Calculated properties

amorphous In-Zn-O with In:Zn = 5:1, O atom (bonded to 4 In at 2.06 to 2.46 Å), quenched structure 5, no defects / r2SCAN with semicore states (remark: such values missed their lab check; a learned potential made the glass) / ¹⁷O quadrupole coupling constant (C_Q) -3.23 MHz
2H-AlN, oxygen–vacancy defect pair (O_N–V_Al), charge state -1, C1 symmetry, close to Cs / DFT (r2SCAN) / average distance between the defect O atom and 3 neighboring Al atoms 1.821 Å / total spin moment m_spin 1 Bohr magnetons
amorphous In-Zn-O with In:Zn = 1:2, O atom (of a hydroxyl; neighbours Zn at 2.03 Å (which has 5 O), Zn at 2.05 Å (4 O), In at 2.26 Å (6 O); H at 0.969 Å; 0.97 Å from the defect) at interstitial H (charge +1; as a hydroxyl; nearest metals Zn at 2.4 Å, Zn at 2.4 Å, Zn at 2.5 Å, Zn at 2.6 Å and In at 2.8 Å), 1 eV line broadening, absolute energy scale set by the measured peak of ZnO / LAK with a full core hole on r2SCAN geometries (remark: not checked against measurements; a learned potential made the glass) / O K-edge absorption intensity at the top of peak 1 of 3 (as a cross section) 0.94 Mb / O K-edge absorption cross section at the 2nd of 3 peaks 0.95 Mb / peak absorption cross section σ_peak at the oxygen K edge (3rd peak out of 3) 1.19 Mb
cubic Y₂O₃ (Ia-3), bismuth on the yttrium site, Y site surrounded by 6 O atoms averaging 2.28 Å away, m_tot(q = -3) = 1 μB, m_tot(q = -4) = 0 μB / DD-r2SCAN (remark: one charge is never the lowest (negative U); it has rearranged away from the named sites; the same atoms are lower as another defect; such barriers missed their lab check, and real ones can be far lower) / classical electron-capture energy barrier from the crossing of the configuration-coordinate curves, initial charge -3 0.01 eV / non-radiative electron-capture barrier by Marcus theory, starting from charge state -3 0.01 eV
interstitial hydrogen in amorphous indium gallium zinc oxide (In:Ga:Zn = 1:3:2), mean value over the sites / r2SCAN + transition-state theory (remark: a learned potential made the glass; not checked against measurements) / log10(rate/s⁻¹) at T = 100 °C, Grotthuss-type proton hop from O to O with the lowest barrier, charge +1 4.5 / log10(rate/s⁻¹) at T = 250 °C, Grotthuss-type proton hop from O to O with the lowest barrier, charge +1 6.8
decomposition of surface-bound Pt(cyclo-C(CH₂)CHCHCHCH) to adsorbed Pt and adsorbed cyclo-C(CH₂)CHCHCHCH on platinum (111) / RPBE//rev-vdW-DF2 (remark: an adsorbate's ring lies on the surface, and has nearly left its metal) / activation barrier relative to the adsorbed reactant 0.57 eV
baddeleyite-type HfO₂, titanium–hydrogen defect pair (Ti_Hf–Hᵢ), total spin moment of 0 μB in the -1 charge state and 1 μB in the -2 charge state, with a metastable structure in the -2 charge state / HISS (remark: one charge is never the lowest (negative U); the pair isn't bound at some charges; such values missed their lab check) / relaxation energy in charge state -1, from the equilibrium geometry of charge state -2 1.74 eV / relaxation energy in charge state -2, from the equilibrium geometry of charge state -1 1.42 eV
(100) face of Si₀.₅Ge₀.₅, 2×1 reconstructed and covered with one hydrogen per dimer atom, after gaining 4.9 HF units per square nanometer, recoil ejection of SiF3 from the surface, kick along the outward normal to the group SiF3 as a whole, which has 1 Si-Ge bond to the surface and whose Si lies 1.44 Å below the highest atom, 1.22 nm² cell at 0 K, one trajectory after a recoil of 4.797 eV, the departing fragment being the kicked atoms with any ligands that hung on them, less any that have broken away / r2SCAN molecular dynamics (remark: may be off, as the trajectory didn't conserve energy well) / backward pull on the departing fragment at 16.3 fs 0.83 eV/Å / backward pull on the departing fragment at 31.3 fs 1.29 eV/Å / backward pull on the departing fragment at 49.3 fs 1.60 eV/Å / backward pull on the departing fragment at 68.8 fs 1.79 eV/Å / backward pull on the departing fragment at 92.8 fs 1.75 eV/Å / backward pull on the departing fragment at 124.3 fs 1.43 eV/Å
rutile GeO2 (P42/mnm), As on Ge's site next to N on O's site, charge +1, spin 1/2, about Cs symmetry, nucleus: O with 1 As at 1.85 Å and 2 Ge at 1.94 Å, 2.43 Å from the atom with the most spin / hybrid DFT (HSE06) / oxygen-17 hyperfine interaction tensor eigenvalue closest to zero 1.96 MHz / ¹⁷O HFC principal value A_ii (second largest in magnitude) 5.77 MHz / ¹⁷O principal hyperfine coupling constant (largest in magnitude) 7.16 MHz / A_iso^core(¹⁷O) 0.12 MHz
Cl–Si(100)(2×1) with one Si–Cl bond per dimer atom, surface Si atom (bonded to 3 Si, and to N of the adsorbate; 1.9 Å below the adsorbate-free surface's top heavy atom) beside reacted tBuNH2 (bonded to the surface, from which Cl came loose), 0.85 nm⁻² coverage / r2SCAN+rVV10 (remark: other products may be lower) / minimum Si–Si bond length 2.37 Å / longest Si–Si bond 2.43 Å / silicon–nitrogen bond distance to the adsorbate 1.90 Å
rock salt MgO, phosphorus on the oxygen site / DD-RSH-CAM (remark: the carriers may be the host's own; a charge may not be stable; this method missed its lab check) / highest stable charge state 7 e
pristine (111) facet of Ag, ordered monolayer of the phosphonic acid C2H7O3P (R-PO(OH)2 → RPO3H* + ½ H2, R = ethyl) / rev-vdW-DF2 (remark: not checked against measurements; a small difference, which magnifies errors) / ΔE_rxn per additional molecule for a coverage change from 3.47 to 3.97 nm⁻² (exothermic if negative) -1.7 eV / ΔE_rxn per additional molecule for a coverage change from 3.97 to 4.63 nm⁻² (exothermic if negative) -0.5 eV
bare Pd(111), C atom (bonded to O and 2 C, and to Pd of the surface; C-O 1.34 Å, C-C 1.43 to 1.49 Å, C-surface Pd 2.23 Å) of intact adsorbed acetylacetone (enol), coverage 0.95 per nm² / PBEsol ΔSCF on r2SCAN+rVV10 geometries (remark: not checked against measurements) / core-level C 1s binding-energy shift (relative to C bonded to O and 2 C in gaseous Hacac, 1.31, 1.38 and 1.49 Å from its heavy neighbours, after adding the adsorbate-free surface's work function) -1.59 eV
CCCH₂CH₂CHO + O → CCCH₂CH₂CO + OH reaction with all species adsorbed on Ir(100) / rev-vdW-DF2 (remark: not checked against measurements) / energy of reaction with all species adsorbed separately -0.78 eV
diffusion of the Co self-interstitial along the coincidence interface of B20 CoSi(001) with Ta-terminated WC-type TaN(0001), 8:21 lattice match, 0° rotation, strains of -0.5% and -1.5% in TaN / DFT (r2SCAN) (remark: this method missed its lab check; an idealized interface; the defect's lowest form includes an antisite, and might come apart; the host has moments that may be an artifact; not relaxed in its magnetic state; r2SCAN probably overstates its magnetism; may not be fully relaxed; the interface was relaxed in a higher electronic state) / defect formation energy at the boundary minus that of the same defect in bulk CoSi -3.11 eV
the reaction NiCp2* → Ni(Cp)* + (Cp)* on Ni/Si-terminated NiSi(111) precovered with 5.2 Cl per nm², 1.54 nm² cell / RPBE//rev-vdW-DF2 (remark: the layer rearranges into a higher form than its reference, and a lower one may exist; the search may have missed a lower arrangement of the layer; any barrier to entering the layer is left out; DFT didn't follow the whole path) / TS energy vs. gas-phase reactant 2.84 eV
α-cristobalite SiO2(101) with 4.9 single silanols per nm², band of the symmetric Ru-C stretch of C bonded to O and Ru (one mode per cell) at the reacting site before the step O-Ru(C5H5)(CO)2* + H2O → O-Ru(OH)(CO)2* + CpH (earlier: RuCpEt(CO)2 binds at O-H and loses Et as C2H6), 1.6 nm² cell / DFT (PBEsol) (remark: not checked against measurements; less sure, as it couples to atoms that were held) / IR intensity per cell from the dynamic dipole normal to the surface 0.1 km/mol
Al(CH3CH(CH2)CH3)2(iPr-amd) adsorbed on Al-terminated NiAl(100), iPr-amd: N,N'-diisopropylacetamidinate / rev-vdW-DF2 (remark: this method missed its lab check on binding energies) / adsorption Gibbs free energy ΔG_ads(T, p) at T = 200 °C and p = 10 Pa, harmonic approximation -0.27 eV / adsorption Gibbs free energy ΔG_ads(T, p) at T = 300 °C and p = 10 Pa, harmonic approximation 0.11 eV / adsorption Gibbs free energy ΔG_ads(T, p) at T = 400 °C and p = 10 Pa, harmonic approximation 0.48 eV
BiSbTe₃ (P2/m), tin on the bismuth site, atomically ordered alloy, each species in equilibrium with its pure elemental phase / r2SCAN+rVV10 with HSE06 band edges (remark: an unsure finite-size correction; not checked against measurements) / defect formation energy at mid-gap 0.01 eV / favoured charge state with the Fermi energy at the middle of the band gap -1 e
Pca2₁ Hf₀.₅Zr₀.₅O₂ with 12.5% Ce on the cation sites, (111) epitaxial film, biaxial strain of +2%, alloy modelled by one Hf₁₄Zr₁₄Ce₄O₆₄ SQS, spatially uniform switching via a tetragonal structure / r2SCAN+rVV10 (remark: this method missed its lab check; real films switch at far lower fields) / forward intrinsic coercive field (maximum-slope estimate from the switching path) 8.2 MV/cm / E_c,int from the path's maximum slope, backward direction 7.5 MV/cm
Ba-doped antipolar orthorhombic Pbca Hf₀.₅Zr₀.₅O₂ with 3.12% Ba on the cation sites and 1.56% charge-compensating O vacancies on the O sites, film constrained in plane to the (001) net of the polar phase, biaxially strained by +3%, own lowest-energy orientation, alloy modeled by one Zr₁₆Hf₁₅BaO₆₃ SQS / DFT (r2SCAN) (remark: not checked against measurements) / computed energy band gap (counting any defect levels) 4.3 eV
reaction Al(CH3)3* → Al(CH3)2* + CH3* on Al-terminated θ-CuAl2(001) precovered with 3.8 (Cp) per nm², cell cross-section 1.83 nm^2 / r2SCAN+rVV10//rev-vdW-DF2 (remark: the same calculation in rev-vdW-DF2 missed its lab check on clean surfaces' barriers; the surface itself rearranges; an adsorbed state may be short-lived; the barrier may be far too high, as the path may not begin at the reactant's lowest pose; the layer rearranges into a higher form than its reference, and a lower one may exist; the search may have missed a lower arrangement of the layer) / reverse reaction barrier with respect to separately adsorbed products 0.40 eV
reaction AlH2(Cp)* → AlH2* + (Cp)* on Al-terminated Ni2Al3(10-11) / rev-vdW-DF2 (remark: this method missed its lab check; an adsorbate's ring lies on the surface, and has nearly left its metal; an earlier saddle may be higher; no saddle was found on the path) / E_a along the proposed path (from the adsorbed reactant) 0.24 eV
an antiparallel bilayer of MgCl2 in AbC AcB stacking, sites lettered from the bottom, anions in capitals / r2SCAN+rVV10 (remark: not checked against measurements) / electrostatic potential step Δφ across the slab (vacuum above minus below) -10.0 mV / ⟨φ⟩_top − ⟨φ⟩_bottom (layer averages of the electrostatic potential at the atoms) -9.9 mV / net electron gain of the top layer from the bottom layer 0.15 ×10¹² cm⁻²